Calculated properties

DFT (PBEsol) gives AgCoO<sub>2</sub> (space group R-3m) a lowest zone-centre optic mode frequency (negative when imaginary) of -54.47 1/cm. hybrid DFT (HSE06) predicts that Cu<sub>5</sub>WSi<sub>4</sub> (space group P4/mmm) has a lowest zone-centre optic mode frequency (negative when imaginary) of 50.03 1/cm. PET-OMat-S (machine-learned potential) gives MnIrCoSn (space group F-43m) a lowest zone-centre optic mode frequency (negative when imaginary) of 158.0 1/cm. PET-OMat-S (machine-learned potential) gives CrMn<sub>2</sub>Pt (space group Fm-3m) a lowest zone-centre optic mode frequency (negative when imaginary) of 152.7 1/cm. DFT (PBEsol) gives PbZrN<sub>2</sub> (space group R-3m) (remark: doubtful: two programs disagree under PBEsol) a lowest zone-centre optic mode frequency (negative when imaginary) of -72.60 1/cm. PET-OMat-S (machine-learned potential) gives Hf2Mn6B (space group Fm-3m) a lowest zone-centre optic mode frequency (negative when imaginary) of 51.58 1/cm. PET-MAD-S 1.6 (machine-learned potential) gives BaSbAs2 (space group C2/m) a lowest zone-centre optic mode frequency (negative when imaginary) of 31.82 1/cm. PET-OMat-S (machine-learned potential) gives FePd<sub>6</sub>Co (space group P4/mmm) a lowest zone-centre optic mode frequency (negative when imaginary) of 93.67 1/cm. DFT (PBEsol) predicts that Ru<sub>2</sub>RhNiAl<sub>4</sub> (space group P4mm) has a lowest zone-centre optic mode frequency (negative when imaginary) of 98.38 1/cm. vdW-DF3-opt1 gives TiAuNiGa (space group F-43m) a lowest zone-centre optic mode frequency (negative when imaginary) of 68.41 1/cm. SevenNet-l3i5 (machine-learned potential) predicts that Fe<sub>5</sub>PdNi<sub>6</sub> (space group Immm) has a lowest zone-centre optic mode frequency (negative when imaginary) of 86.95 1/cm. PET-OMat-S (machine-learned potential) predicts that PtRh<sub>5</sub>Al<sub>6</sub> (space group Cmmm) has a lowest zone-centre optic mode frequency (negative when imaginary) of 100.7 1/cm. PET-OMAD-S (machine-learned potential) predicts that Li<sub>3</sub>La<sub>3</sub>Pd<sub>2</sub>PtSi<sub>3</sub> (space group Imm2) has a lowest zone-centre optic mode frequency (negative when imaginary) of 29.91 1/cm. PBEsol+D3 gives Li<sub>2</sub>PbF<sub>6</sub> (space group R3) a lowest zone-centre optic mode frequency (negative when imaginary) of 126.2 1/cm. PET-MAD-S 1.6+D3(BJ) (machine-learned potential) gives C<sub>8</sub>H<sub>7</sub>BrO<sub>2</sub>Ru (space group P-1) a lowest zone-centre optic mode frequency (negative when imaginary) of 37.04 1/cm. DFT-LDA gives AuSnBi (space group I4mm) a lowest zone-centre optic mode frequency (negative when imaginary) of 35.68 1/cm. MACE-MPA-0 (machine-learned potential) predicts that La2Mg5Zn3 (space group C2) has a lowest zone-centre optic mode frequency (negative when imaginary) of -48.61 1/cm. DFT (r2SCAN) gives PdNiCuSn (space group Pmmm) (shear strain of +3.6% between the [001] and [010] directions) a lowest zone-centre optic mode frequency (negative when imaginary) of 110.8 1/cm. DFT (PBEsol) gives WNi<sub>3</sub> (space group Pm-3n) a lowest zone-centre optic mode frequency (negative when imaginary) of 97.48 1/cm. DFT (PBEsol) predicts that ordered Hg<sub>0.5</sub>Mg<sub>0.5</sub>Te (space group P3m1) has a lowest zone-centre optic mode frequency (negative when imaginary) of 25.59 1/cm, a strong-absorption edge at α = 10 × 10⁴ cm⁻¹ of 1.944 eV, a power reflection coefficient at 589 nm of 30.03 %, an optical constant n at 589 nm of 3.329, a k (589 nm) of 0.540 and an optical constant n at 193 nm of 1.308. MACE-MPA-0 (machine-learned potential) predicts that In3Sc2P5 (space group R-3m) has a lowest zone-centre optic mode frequency (negative when imaginary) of 45.55 1/cm. rev-vdW-DF2 predicts that Mg<sub>2</sub>Ga<sub>2</sub>Te<sub>2</sub>Se<sub>3</sub> (space group P-3m1) has a lowest zone-centre optic mode frequency (negative when imaginary) of 30.05 1/cm. DFT (PBEsol) gives RbCuGeF6 (space group P312) a lowest zone-centre optic mode frequency (negative when imaginary) of -47.09 1/cm. PET-OMAD-S (machine-learned potential) gives Y<sub>4</sub>SnAsS<sub>2</sub> (space group P2/m) a lowest zone-centre optic mode frequency (negative when imaginary) of 76.01 1/cm. DFT (r2SCAN) predicts that YSb (space group P4/mmm) has a lowest zone-centre optic mode frequency (negative when imaginary) of 91.58 1/cm. DFT (PBEsol) gives ordered Ge<sub>0.5</sub>Si<sub>0.5</sub>O<sub>2</sub> (space group P-42<sub>1</sub>m) (ε<sub>biax</sub> = -0.8% in the (100) plane) a lowest zone-centre optic mode frequency (negative when imaginary) of 181.9 1/cm, a ⟨ε<sub>∞</sub>⟩ of 3.858 and a n<sub>avg</sub> (long-wavelength limit, mean over directions) of 1.964. PET-MAD-S 1.6 (machine-learned potential) predicts that In<sub>6</sub>Ag<sub>2</sub>Ga (space group P-3m1) has a lowest zone-centre optic mode frequency (negative when imaginary) of 28.27 1/cm. SevenNet-l3i5 (machine-learned potential) gives Y<sub>2</sub>ScAlO<sub>6</sub> (space group R-3) (under uniaxial strain of +0.8% in the [0001] direction) a lowest zone-centre optic mode frequency (negative when imaginary) of 106.0 1/cm. SevenNet-l3i5+D3(BJ) (machine-learned potential) predicts that C<sub>22</sub>H<sub>24</sub>S<sub>4</sub> (space group P-1) has a lowest zone-centre optic mode frequency (negative when imaginary) of 15.98 1/cm. GAM predicts that ZnPo (space group P6<sub>3</sub>mc) has a lowest zone-centre optic mode frequency (negative when imaginary) of 37.34 1/cm. DFT (r2SCAN) predicts that LiNdSe<sub>2</sub> (space group R-3m) has a lowest zone-centre optic mode frequency (negative when imaginary) of 117.8 1/cm. MACE-MPA-0 (machine-learned potential) gives Mn<sub>2</sub>Co<sub>3</sub>Sn (space group P-3m1) a lowest zone-centre optic mode frequency (negative when imaginary) of 148.7 1/cm.